Calculations on a rhombohedral LaCuO2(01-12)/tetragonal AlInP2(100) [zincblende (110)] stack with r²SCAN+rVV10 with HSE06 band edges yield a valence band lineup (LaCuO2 measured from AlInP2) of -0.86 eV and a conduction band lineup (LaCuO2 measured from AlInP2) of 0.77 eV. Calculations on AlP(110) contacted by Rh2Si with r2SCAN meta-GGA yield an interfacial energy of 0.69 J/m2. Calculations on P63/mmc BN(0001) on R-3m GeSb2Te4(0001) with r²SCAN+rVV10 with HSE06 band edges yield a valence band lineup (BN measured from GeSb2Te4) of -2.00 eV. With r²SCAN+rVV10, we obtain for tetragonal CoPt(001) on top of tetragonal BaSe3(001) a shortest film–substrate distance of 2.31 Å and an interface dipole (ID) of -0.25 eV. Calculations on Mg(0001)/N-terminated Ta2N(11−21) (ε-Fe2N type) with r²SCAN+rVV10 yield a separation work of 1.89 J/m2, a work of adhesion (capped at twice the metal surface energy) of 1.33 J/m2, a Young's contact angle of 0 degrees and an interlayer distance at the interface of 1.35 Å. With r²SCAN+rVV10 with HSE06 band edges, we obtain for a tetragonal LaCuOS(101)/trigonal SrMg2Sb2(0001) stack a valence band lineup (LaCuOS measured from SrMg2Sb2) of -1.22 eV and a conduction band lineup (LaCuOS measured from SrMg2Sb2) of 0.35 eV. With r²SCAN+rVV10, we obtain for Pm-3m LuMg(100) on Cmcm InI(010) (remark: this method failed a lab check: work of separation) an ideal work of separation (W_sep) of 1.53 J/m2. Calculations on a cubic GeTe(100)/marcasite-type OsSb2(101) stack with r²SCAN+rVV10 with HSE06 band edges yield a valence band lineup (GeTe measured from OsSb2) of 0.22 eV and a conduction band lineup (GeTe measured from OsSb2) of -0.38 eV. Calculations on monoclinic HfSe3(001) on top of tetragonal RbN3(001) with r²SCAN+rVV10 yield an ideal work of separation (W_sep) of 0.19 J/m2, a shortest film–substrate distance of 3.41 Å and an interface dipole (ID) of 2.33 eV. With r²SCAN+rVV10, we obtain for hexagonal Hf(0001) on top of hexagonal Na3Sb(0001) a shortest film–substrate distance of 2.93 Å and an interface dipole (ID) of 2.69 eV. Calculations on cubic SrZrO3(100) on top of monoclinic Al2O3(100) with r²SCAN+rVV10 yield an ideal work of separation (W_sep) of 2.00 J/m2, a shortest film–substrate distance of 1.93 Å and an interface dipole (ID) of -1.61 eV. Calculations on ZnTe(110) contacted by Hf3Si2 with r²SCAN with HSE06 band edges (remark: this method failed a lab check: a barrier's change between two contacts on one III–V crystal; this method failed a lab check: a barrier's change between two nitrides or other such compounds on Si or Ge) yield a φBn of 0.90 eV and a φBp of 1.06 eV. With r²SCAN+rVV10, we obtain for rhombohedral AlF3(10-14) on top of tetragonal CuGaTe2(110) an ideal work of separation (W_sep) of 0.44 J/m2, a shortest film–substrate distance of 2.07 Å and an interface dipole (ID) of 1.89 eV. Calculations on a tetragonal La2O2Te(102)/cubic Cu3NbSe4(100) stack with r²SCAN+rVV10 with HSE06 band edges yield a valence band lineup (La2O2Te measured from Cu3NbSe4) of 1.03 eV and a conduction band lineup (La2O2Te measured from Cu3NbSe4) of 1.50 eV. With r²SCAN+rVV10 with HSE06 band edges, we obtain for Au(111)/Ca-terminated CaSnO3(010) (orthorhombic perovskite type) a φBn of 1.78 eV. With r2SCAN meta-GGA, we obtain for ZnTe(001) contacted by Sc2Pt an interfacial energy of 0.01 J/m2. With r²SCAN+rVV10, we obtain for rhombohedral Pt2Te3(0001) on top of hexagonal Ti5Si3(10-10) an ideal work of separation (W_sep) of 1.99 J/m2, a shortest film–substrate distance of 2.61 Å and a contact potential across the interface of 1.02 eV. Calculations on cubic HoTe(100) on top of β′-NbRu(101) with r²SCAN+rVV10 yield an ideal work of separation (W_sep) of 2.11 J/m2, a shortest film–substrate distance of 2.65 Å and a contact potential across the interface of -1.20 eV. Calculations on the Si0.5Ge0.5/Si(111) heterojunction with Li incorporated interstitially at the interface (sheet concentration of 1.95×10¹⁴ atoms/cm²) with HSE06 hybrid DFT (remark: the alloy is an ordered stand-in) yield an interstitial site energy in the bulk-like region of Si, referenced to the main interfacial site of 0.03 eV, a relative energy of the interface interstitial (main interface site as zero) of 0.00 eV and an E_rel of an interstitial in the Si0.5Ge0.5 interior vs. the main interface site of -0.01 eV. With r²SCAN+rVV10 with HSE06 band edges, we obtain for a film of hexagonal Zn(0001) on chalcopyrite AgAlTe2(101) (remark: this method failed a lab check: a barrier's change between two metals on one substrate) a φBn of 1.12 eV and a φBp of 0.84 eV. With r2SCAN meta-GGA, we obtain for a crystalline Au electrode on amorphous ZrO2, interfacial oxygen 7 nm⁻² (remark: a learned potential made the glass) a Φm,vac (separated metal slab) of 6.596 eV and a rigid work of separation of 2.392 J/m2. With a dielectric-dependent hybrid+SOC, we obtain for the β-(AlxGa1−x)2O3 (x = 0.625)/β-(AlxIn1−x)2O3 (x = 0.75) interface on a (010) β-Ga2O3 substrate a conduction band lineup (β-Al1.5In0.5O3 measured from β-Al1.25Ga0.75O3) of -0.469 eV, a calculated energy gap of β-Al1.25Ga0.75O3 of 6.367 eV and a calculated energy gap of β-Al1.5In0.5O3 of 6.079 eV. Calculations on P63/mmc Nb2AlC(0001) on I-42m Ag2ZnSnS4(001) with r²SCAN+rVV10 yield a shortest film–substrate distance of 2.43 Å and an interface dipole (ID) of 0.45 eV. With a dielectric-dependent hybrid+SOC, we obtain for the BiInO3/LaScO3 interface on a (001) BiInO3 substrate (remark: this method failed a lab check: barrier for electrons) a conduction band lineup (LaScO3 measured from BiInO3) of 1.799 eV. Calculations on the In0.0625Al0.6875Ga0.25N/AlN interface on a (0001) AlN substrate with HSE06+SOC yield a conduction band lineup (AlN measured from In0.0625Al0.6875Ga0.25N) of 0.857 eV, a calculated energy gap of In0.0625Al0.6875Ga0.25N of 4.302 eV and a calculated energy gap of AlN of 5.636 eV. With r²SCAN+rVV10, we obtain for MAX-phase Zr2InN(0001) on top of SiO2(101) [I-42d] a shortest film–substrate distance of 2.11 Å. Calculations on P42/mnm MoO2(100) on Immm LiC(101) with r²SCAN+rVV10 (remark: this method failed a lab check: work of separation) yield an ideal work of separation (W_sep) of 0.35 J/m2. Calculations on the Ge/Zn0.3125Mg0.6875S0.6875Se0.3125 interface on a (110) Ge substrate with HSE06+SOC (remark: this method failed a lab check: barrier for electrons) yield a conduction band lineup (Zn0.3125Mg0.6875S0.6875Se0.3125 measured from Ge) of 0.258 eV. Calculations on ZnSe/ZnS0.4375Te0.5625 on GaAs(001) with HSE06+SOC yield a conduction band lineup (ZnS0.4375Te0.5625 measured from ZnSe) of 0.333 eV, a valence band lineup (ZnSe measured from ZnS0.4375Te0.5625) of -0.669 eV, a calculated energy gap of ZnSe of 2.318 eV and a calculated energy gap of ZnS0.4375Te0.5625 of 1.982 eV. With r2SCAN meta-GGA, we obtain for W in the Ag matrix (T = 450 K) a GB segregation free energy of -0.033 eV, an E_seg,min of -0.082 eV and a solute-induced volume change ΔV per solute atom of -0.340 Å3. Calculations on a cubic AlP(110)/tetragonal AlGaAs2(100) [zincblende (110)] stack, lattice match 3 with r²SCAN+rVV10 (remark: this method missed its lab check) yield a valence band lineup (AlP measured from AlGaAs2) of -0.83 eV and a conduction band lineup (AlP measured from AlGaAs2) of -0.33 eV. Calculations on a tetragonal CuInSe2(103)/tetragonal CuGaSe2(103) stack, lattice match 3 with r²SCAN+rVV10 with HSE06 band edges (remark: not checked against measurements) yield a valence band lineup (CuInSe2 measured from CuGaSe2) of 0.02 eV and a conduction band lineup (CuInSe2 measured from CuGaSe2) of -0.60 eV.